Calculated properties

crystal  space group  case  functional  result  experiment
Ge3Si3N8  R-3m  -  DFT-PBEsol  V/N 9.1 A^3/atom  -
TaNb2VO10  Pm  -  DFT-PBEsol  V/N 13.4 A^3/atom  -
Zn2NCl  P3m1  +1% biaxial strain in the (0001) plane  PBE+D3(BJ)  lowest optical phonon frequency at Γ (imaginary shown as negative) 69.67 1/cm  -
NaLaZr2O6  P4/mmm  at 4 GPa  DFT-PBE  ΔV/V -2.404 %  -
tetragonal HfO2  -  -3.6% biaxial strain in the (001) plane  GW (G₀W₀@LDA)  calculated Eg (direct) 6.563 eV  unstrained HfO2 (phase not stated): smallest direct gap 5.9 eV
AlH3  R-3c  -1% uniaxial strain along [0001]  DFT-PBEsol  average electron effective mass 0.30 m_e  -
Ga2InP3  P3m1  -  DFT-PBEsol  average electron effective mass 0.09 m_e  -
BaTaO3  P4/mmm  at 4 GPa  DFT-PBE  density 8.843 g cm⁻³; nearest-neighbor distance averaged over all atoms 2.218 Å; average of the 6 shortest interatomic distances from the Ta site 2.049 Å  -